First-principles data

At the transition-state theory on rev-vdW-DF2//r2SCAN+rVV10 (no better than guessing on published processes) level, the initial uptake of tricarbonyl(trimethylenemethane)ruthenium after the inhibitor butylphosphonic acid (100 Pa; a full layer wherever it stays) on bare C54-TiSi2(001) versus amorphous SiO2 with 4.1 OH per nm² (precursor at 10 Pa) (remark: this method missed its lab check on sticking probabilities; first steps on ideal surfaces, not a film's selectivity; one patch of a glass that a learned potential made; the reference surface relaxed to a lower form; the slab has a lower form; this approach missed its lab check on selectivity; uptake on SiO2 may be too high; uptake on TiSi2(001) may be too low) shows a log10 of the uptake rate on TiSi2(001) over that on SiO2 (150 °C) of -3.7 and a log10 of the uptake rate on TiSi2(001) over that on SiO2 (250 °C) of -3.1.